Computed values

SCAN run on La₆Al₃Ga₂Ge (space group C2) (remark: doubtful: it includes the strain energy of another functional's geometry) finished: mixing enthalpy with respect to Amm2 La₂AlGa and Amm2 La₂AlGe = -2.620 meV per atom